Computed values

Formula; Symmetry; Theory; Result
CaMgPt2P2; Pmc21; r²SCAN; "average QTAIM atomic volume of Ca 12.7 Å^3; average QTAIM atomic volume of Mg 6.2 Å^3; average QTAIM atomic volume of Pt 24.7 Å^3; average QTAIM atomic volume of P 20.7 Å^3"
Ba₂Mn₂S₅; C2/m; r²SCAN; maximum sphere-projected spin moment 3.51 μ_B
Ba₇InBi₂O₂; I4/mmm; r2SCAN+rVV10; "volume scaling exponent of the magnetic moment 0.82; bulk modulus 35.6 GPa"
CaSc2In2; P4/mbm; r²SCAN; V/N 25.2 A^3/atom
La₂Ni₃IrGe₄; P4mm; r²SCAN; "imaginary part of the dielectric constant due to interband transitions at 0.5 eV 85; imaginary part of the dielectric constant due to interband transitions at 0.75 eV 49; imaginary part of the dielectric constant due to interband transitions at 1 eV 33; imaginary part of the dielectric constant due to interband transitions at 1.25 eV 23; imaginary part of the dielectric constant due to interband transitions at 1.5 eV 16; imaginary part of the dielectric constant due to interband transitions at 2 eV 13"
TlAg₂ReBr₈; P2/m; r2SCAN+rVV10 shifted to the HSE06 gap; "refractive index in the long-wavelength limit 3.32; optical dielectric constant 11.0; optical constant n at 589 nm 1.83; optical anisotropy Δn in the long-wavelength limit 1.401; optical anisotropy Δn (589 nm) 1.259; threshold energy for direct absorption of 1 per micrometer 0.60 eV"
Sr₃Pd₃Sn; Cmcm; r²SCAN; "plasma frequency 2.75 eV; √⟨v_F²⟩ 3.91 ×10⁵ m/s; ρ_0λ product 28.0 ×10⁻¹⁶ Ω m²; lowest Drude plasma frequency 1.56 eV; largest intraband plasma frequency 3.55 eV; resistivity × MFP along the best axis 18.9 ×10⁻¹⁶ Ω m²"
ErYCu₂O₄; P3̄m1; r²SCAN; V/N 15.1 A^3/atom
Hf₂CoB₂; P4/mbm; r²SCAN; "Hf 5d orbital occupancy per atom 3.0; barycentre of the filled part of the Hf 5d band referenced to the Fermi energy -2.77 eV; Co 3d orbital occupancy per atom 7.7; barycentre of the filled part of the Co 3d band referenced to the Fermi energy -2.31 eV; B 2p orbital occupancy per atom 2.6; barycentre of the filled part of the B 2p band referenced to the Fermi energy -3.13 eV"
Ti₂NiGa₂; P4/mbm; r²SCAN; "nearest-neighbour Ni–Ga distance 2.36 angstrom; nearest-neighbour Ti–Ga distance 2.58 angstrom"
BaPtSb; I4₁md; r2SCAN+rVV10; "imaginary part of the dielectric constant due to interband transitions at 3 eV 6.3; imaginary part of the dielectric constant due to interband transitions at 5 eV 6.5"
Co2VGe; Fm-3m; r2SCAN + spin-orbit coupling; "orbital magnetic moment of cobalt with spins along the a axis 0.026 μ_B; orbital magnetic moment of vanadium with spins along the a axis 0.002 μ_B"